Computed values

α-cristobalite SiO2(101) with 4.9 single silanols per nm², reaction O-Si(SiCl3)Cl2* + H → O-Si(SiCl3)Cl* + HCl (ligand's removal by a hydrogen atom; following O-H* + Si2Cl6 → O-Si(SiCl3)Cl2* + HCl; the grafted Si is bonded to one O of the surface; SiCl3 = trichlorosilyl), 1.63 nm² cell / HSE06-D3(BJ)//r2SCAN+rVV10 (remark: not checked against measurements) / adsorption energy before reaction (negative if bound): -0.01 eV / ΔE_rxn from the separated reactants to the separated products: 0.26 eV / energy change from separated reactants to products still adsorbed on the surface: -0.11 eV / product desorption energy: 0.37 eV
mono-H-terminated Si(111), one H per top-layer Si, etch step (*Si)SiF3 + HF(g) → *SiH + SiF4(g) (HF breaking the last Si-Si back bond), 1.15 nm² supercell / ωB97M-V//r2SCAN+rVV10 (remark: not checked against measurements) / adsorption energy before reaction (negative if bound): -0.21 eV / ΔE_rxn (separated reactants → separated products): -1.23 eV / reaction energy with products still adsorbed, relative to the separated reactants: -1.35 eV / E_des of the gaseous product: 0.12 eV